Calculated properties

Crystal, Symmetry, System, Theory, BEEF-vdW adsorption energy of COOH [eV], ΔΔE_ads(COOH − HCOO) calculated with BEEF-vdW [eV], BEEF-vdW adsorption energy of HCOO [eV]
L10 FeNi, -, (101) surface plane, "BEEF-vdW, on RPBE's structures", -0.64, 0.94, -1.57
Cu4SnGe, No. 63, (150) surface plane, "BEEF-vdW, on RPBE's structures", -0.05, 0.92, -0.97
MnFe4Si3, No. 38, (100) surface plane, "BEEF-vdW, on RPBE's structures", -1.07, 0.97, -2.04